DFT results

Q: What does HISS give for a-HfO2/a-In3GaZn2O8 interface with a nearby oxygen vacancy (3-coordinated site (all Hf) in a-HfO2, 5.5 Å away from interface 2, EF at the top of the a-In3GaZn2O8 valence band, μ set by molecular O2) (remark: one site in one model; not checked against measurements)?
A: The E_form(q = 0) is 6.71 eV.

Q: What does HISS give for interstitial F in amorphous In-Ga-Zn-O with an In:Ga:Zn atomic ratio of 3:1:1 (fluoride site in the -1 state, F bound to 3 In (2.24, 2.43, 2.49 Å), EF at the CB edge, vs. ½F2) (remark: a learned potential made the glass; not checked against measurements; one site in one model)?
A: The E_form, charge state -1 is -3.58 eV.

Q: What does HSE06 (relaxed in HSE06) give for N_O in a-InGaZnO4 (cooling rate 3 K/ps) (O site, original bond lengths 1.98 Å (Zn) and 2.15, 2.17, 2.19 Å (In), Fermi energy at the CBM, relative to ½N2 and ½O2) (remark: a learned potential made the glass; not checked against measurements, and a related check on crystals missed; one site in one model)?
A: The E_form, charge state +1 is 6.18 eV, the E_form, charge state 0 is 5.18 eV and the E_form, charge state -1 is 4.18 eV.

Q: What does rev-vdW-DF2 give for CH adsorbed on Rh(111) already carrying 4.0 C adatoms per square nanometre (surface cell area 1.01 nm²) (remark: this method missed its lab check on clean surfaces)?
A: The formation energy ΔEf with respect to gaseous CH4 and H2 is 0.89 eV and the ΔE_ads relative to the clean surface (positive = weaker adsorption) is 0.30 eV.

Q: What does rev-vdW-DF2 give for CCCCHO/Ru(10-11) (remark: this method missed its lab check)?
A: The formation energy relative to CH4(g), H2O(g) and H2(g) is 4.35 eV.

Task: estimate the r²SCAN+rVV10//rev-vdW-DF2 result for CHCHCHCHC adsorbed on Ni(111) (remark: the same calculation in rev-vdW-DF2 missed its lab check).
Answer: formation energy ΔEf with respect to gaseous CH4 and H2 5.70 eV

Task: estimate the RPBE//rev-vdW-DF2 result for Mo(CH2CHCHCH2)/Mo(110) (remark: the same calculation in rev-vdW-DF2 missed its lab check).
Answer: formation energy, ΔE_form, using solid Mo, CH4 gas and H2 gas as references 4.57 eV

Q: What does RPBE//rev-vdW-DF2 give for Ti(N(CH3)2)3 adsorbed on N/Ti-terminated TiN(100) (remark: the same calculation in rev-vdW-DF2 missed its lab check)?
A: The energy of formation from Ti(s), CH4(g), NH3(g) and H2(g) is 5.86 eV.

Task: estimate the optB88-vdW//rev-vdW-DF2 result for star-C4 adsorbed on Al/Sc-terminated Al3Sc(111) (star-C4: three bare carbon atoms around a fourth) (remark: the same calculation in rev-vdW-DF2 missed its lab check).
Answer: formation energy ΔEf with respect to gaseous CH4 and H2 6.64 eV

Task: estimate the DFT-HSE06 result for interstitial O in amorphous In-Ga-Zn-O with an In:Ga:Zn atomic ratio of 10:1:1 (at a site where it rests at charge 0 as a peroxide ion, with O bonded to In at 2.13 Å, In at 2.20 Å, and O bonded to In at 2.14 Å, In at 2.29 Å, In at 2.47 Å, Fermi level at the conduction band minimum, against ½O2) (remark: a learned potential made the glass; not checked against measurements, and a related check on crystals missed; a single hole may be bound too weakly; one site in one model).
Answer: E_form, charge state -1 0.38 eV

Task: estimate the optB88-vdW//rev-vdW-DF2 result for NH2 adsorbed on the (111) face of iridium with an existing adlayer of 1.2 EtCp/nm² (surface cell area 1.61 nm²) (remark: the same calculation in rev-vdW-DF2 missed its lab check on clean surfaces).
Answer: formation energy ΔEf with respect to gaseous NH3 and H2 -0.27 eV

Q: What does r²SCAN+rVV10//rev-vdW-DF2 give for surface-bound CHOH on aluminum-terminated Al3Ti(110) (remark: the same calculation in rev-vdW-DF2 missed its lab check)?
A: The formation energy relative to CH4(g), H2O(g) and H2(g) is 1.98 eV.

Task: estimate the DD-PBE0 result for the N_O defect in a-In-Ga-Zn-O with a cation ratio of In:Ga:Zn = 2:3:1 (O site, originally CN = 3 with r(O–Ga) = 1.81, 1.87 Å and r(O–In) = 2.25 Å, EC − EF = 0, w.r.t. ½N2 and ½O2) (remark: a learned potential made the glass; not checked against measurements, and a related check on crystals missed; a single hole may be bound too weakly; one site in one model).
Answer: E_form, charge state 0 4.71 eV

Q: What does RPBE//rev-vdW-DF2 give for atomic Ni adsorbed on Al/Ni-terminated NiAl(110) precovered with 6.4 Al(CH3) per nm² (surface cell area 0.94 nm²) (remark: the same calculation in rev-vdW-DF2 missed its lab check on clean surfaces)?
A: The E_f vs. bulk Ni is -0.45 eV and the ΔE_ads relative to the clean surface (positive = weaker adsorption) is -1.32 eV.

Task: estimate the optB88-vdW//rev-vdW-DF2 result for Co(CH3N(CH2)CH2CH2N(CH3)CH3)Cl2 adsorbed on a (111)-oriented, silicon-terminated CoSi2 substrate (remark: the same calculation in rev-vdW-DF2 missed its lab check).
Answer: ΔEf (vs. Co(s), CH4(g), NH3(g), HCl(g), H2(g)) 2.99 eV

Task: estimate the optB88-vdW//rev-vdW-DF2 result for Al(CH3CH(CH2)CH3)3I(ads) on aluminum-terminated γ-TiAl(110) (remark: the same calculation in rev-vdW-DF2 missed its lab check).
Answer: energy of formation from Al(s), CH4(g), HI(g) and H2(g) 4.73 eV